{"formula": "Ge2PtS3Se3", "case": "2D sheet, biaxial in-plane strain ε = +0.5%", "xc": "GGA-PBE", "E(ε) − E(0) [meV per atom]": 0.463, "mean in-plane stress (σ_xx + σ_yy)/2 (negative in compression) [N/m]": 0.509}
{"formula": "W5GeSi2", "sg": "#46", "case": "biaxially strained by +2.4% in the (100) plane", "xc": "GGA-PBEsol", "E(ε) − E(0) [meV per atom]": 26.29, "direction-averaged in-plane stress σ_ip (positive for tension) [GPa]": 11.87}
{"formula": "Sr3HfZr2O9", "sg": "#123", "case": "-1% uniaxial deformation along [001]", "xc": "r2SCAN meta-GGA", "E(ε) − E(0) [meV per atom]": 1.566, "uniaxial normal stress (compression negative) [GPa]": -3.413}
{"formula": "B1 germanium carbide", "case": "(001) in-plane biaxial strain of +3%, no out-of-plane cell relaxation", "xc": "PET-OMat-S (machine-learned potential)", "E(ε) − E(0) [meV per atom]": 23.01, "direction-averaged in-plane stress σ_ip (positive for tension) [GPa]": 10.42}
{"formula": "AgBiCl4", "case": "sheet, +2% uniaxial strain along a shortest lattice vector", "xc": "GGA-PBEsol", "E(ε) − E(0) [meV per atom]": 1.250, "uniaxial stress as force per unit width (positive for tension) [N/m]": 0.475}
{"formula": "SnS2", "sg": "I-42d", "case": "+2.4% biaxial strain in the (001) plane", "xc": "r2SCAN meta-GGA", "E(ε) − E(0) [meV per atom]": 0.648, "direction-averaged in-plane stress σ_ip (positive for tension) [GPa]": 0.153}
{"formula": "CoCu2Al2", "sg": "#160", "case": "biaxially strained by +1% in the (0001) plane", "xc": "EAM (force field)", "E(ε) − E(0) [meV per atom]": 1.208, "direction-averaged in-plane stress σ_ip (positive for tension) [GPa]": 1.415}
{"formula": "LaCeBr6", "sg": "#174", "case": "ε = +3% along [0001], all other strain components zero", "xc": "GGA-PBE", "remark": "doubtful", "E(ε) − E(0) [meV per atom]": 5.093}
{"formula": "CdZnTe2", "sg": "P3m1", "case": "+2% biaxial strain in the (0001) plane", "xc": "PET-MAD-S 1.6 (machine-learned potential)", "E(ε) − E(0) [meV per atom]": 5.694, "direction-averaged in-plane stress σ_ip (positive for tension) [GPa]": 1.426}
{"formula": "Ga8Te2Se5S", "sg": "#156", "case": "-1.5% uniaxial deformation along [11-20]", "xc": "PBE+D3(BJ)", "E(ε) − E(0) [meV per atom]": 1.592, "uniaxial normal stress (compression negative) [GPa]": -1.265}
{"formula": "ordered Ge0.75Si0.25", "sg": "#156", "case": "ε = +2.4% along [1-100], all other strain components zero", "xc": "GGA-PBEsol", "E(ε) − E(0) [meV per atom]": 5.444, "uniaxial normal stress (compression negative) [GPa]": 3.381}
{"formula": "hafnium silicate (HfSiO4)", "sg": "#216", "case": "-3.6% uniaxial deformation along [111]", "xc": "GGA-PBEsol", "E(ε) − E(0) [meV per atom]": 7.361, "uniaxial normal stress (compression negative) [GPa]": -2.656}
{"formula": "Zn6MoWN8", "sg": "#6", "case": "biaxially strained by +0.5% in the (010) plane", "xc": "MACE-MPA-0 (machine-learned potential)", "E(ε) − E(0) [meV per atom]": 0.442, "direction-averaged in-plane stress σ_ip (positive for tension) [GPa]": 1.122}
{"formula": "low quartz (silica)", "case": "-3% uniaxial deformation along [1-100]", "xc": "PET-OMAD-S (machine-learned potential)", "E(ε) − E(0) [meV per atom]": 2.540, "uniaxial normal stress (compression negative) [GPa]": -2.125}
{"formula": "YSc5In2N8", "sg": "#160", "case": "ε = +4.5% along [11-20], all other strain components zero", "xc": "r2SCAN meta-GGA", "remark": "doubtful", "E(ε) − E(0) [meV per atom]": 27.57}
{"formula": "CdNi3O4", "sg": "#221", "case": "ε = +1% along [111], all other strain components zero", "xc": "CHGNet 0.3.0 (machine-learned potential)", "E(ε) − E(0) [meV per atom]": 0.860, "uniaxial normal stress (compression negative) [GPa]": 2.653}
{"formula": "GaAlN2", "sg": "P3m1", "case": "+1% uniaxial strain along [11-20]", "xc": "PET-MAD-S 1.6 (machine-learned potential)", "E(ε) − E(0) [meV per atom]": 1.119, "uniaxial normal stress (compression negative) [GPa]": 3.179}
{"formula": "cubic perovskite barium zirconate", "case": "biaxially strained by +1.5% in the (001) plane", "xc": "GGA-PBE", "E(ε) − E(0) [meV per atom]": 6.285, "direction-averaged in-plane stress σ_ip (positive for tension) [GPa]": 4.508}
{"formula": "delafossite CuRhO2", "sg": "R-3m", "case": "+3% biaxial strain in the (0001) plane, other dimensions held", "xc": "SevenNet-0 (machine-learned potential)", "E(ε) − E(0) [meV per atom]": 19.78, "direction-averaged in-plane stress σ_ip (positive for tension) [GPa]": 8.079}
{"formula": "Ba3ZrTi2O9", "sg": "Cmm2", "case": "-0.8% biaxial strain in the (100) plane", "xc": "PET-OMat-S (machine-learned potential)", "E(ε) − E(0) [meV per atom]": 1.353, "direction-averaged in-plane stress σ_ip (positive for tension) [GPa]": -2.009}
{"formula": "CsRbSnI6", "sg": "F-43m", "case": "+1.5% biaxial strain in the (111) plane, other dimensions held", "xc": "PET-OMat-S (machine-learned potential)", "E(ε) − E(0) [meV per atom]": 1.070, "direction-averaged in-plane stress σ_ip (positive for tension) [GPa]": 0.208}
{"formula": "ordered InSe0.5S0.5", "case": "2D sheet, biaxial in-plane strain ε = +1.5%", "xc": "CHGNet 0.3.0 (machine-learned potential)", "E(ε) − E(0) [meV per atom]": 1.512, "mean in-plane stress (σ_xx + σ_yy)/2 (negative in compression) [N/m]": 0.440}
{"formula": "B2 LuAu", "sg": "Pm-3m", "case": "+2% biaxial strain in the (001) plane", "xc": "WC", "remark": "doubtful", "E(ε) − E(0) [meV per atom]": 1.429}
{"formula": "Pb6S3SeTe2", "sg": "#10", "case": "biaxially strained by -1.5% in the (001) plane", "xc": "GGA-PBE", "E(ε) − E(0) [meV per atom]": 2.797, "direction-averaged in-plane stress σ_ip (positive for tension) [GPa]": -1.010}